Simulation summary

Ag1 Ga1 Mg2 S4 (Fmm2, orthorhombic) / GW (G0W0 from r²SCAN) / median ħω of optical transitions 8.147 eV
Ag3TeSe2SF (Cm) / M06-HF / median ħω of optical transitions 11.39 eV
As2 Na5 Rb1 (P3m1, trigonal) / M11 / median ħω of optical transitions 7.984 eV
Cu2 Se1 Si1 Te2 (Cmc21, orthorhombic) / M06-SX / median ħω of optical transitions 4.298 eV
Cl8 Cs1 I4 K3 Te2 (P-4m2, tetragonal) / TASK / median ħω of optical transitions 5.491 eV
O4 Ti1 Zr1 (Pmc21, orthorhombic) / DFT (r2SCAN) / median ħω of optical transitions 7.070 eV
Al2 Ga1 N3 (Cc, monoclinic) / hybrid DFT (HSE06) / median ħω of optical transitions 9.776 eV
Ba1 In2 O4 (P21/m, monoclinic) / DFT-PBEsol / median ħω of optical transitions 7.748 eV
As1 La2 O8 V1 (I-4m2, tetragonal) / DSH / median ħω of optical transitions 12.10 eV
Ge1 Hg2 O6 Si1 (R-3, rhombohedral) / M08-HX / median ħω of optical transitions 14.85 eV
Pb8 S5 Se3 (P2/m, monoclinic) / DFT (r2SCAN) / median ħω of optical transitions 3.144 eV
Bi1 Rh1 S1 (P213, cubic) / SCAN+rVV10 / median ħω of optical transitions 2.381 eV
O2 Zr1 (Pnma, orthorhombic) / TASK / median ħω of optical transitions 10.05 eV
FeSi-type OsSi / evGW0@PBEsol / median ħω of optical transitions 3.970 eV
As1 Ca2 Cd1 Sb1 (Cmc21, orthorhombic) / hybrid DFT (HSE06) / median ħω of optical transitions 3.745 eV
Mg1 O4 S1 (I-4, tetragonal), Te substitutional on S, sublattice concentration 1/4 / DFT-PBEsol / median ħω of optical transitions 11.18 eV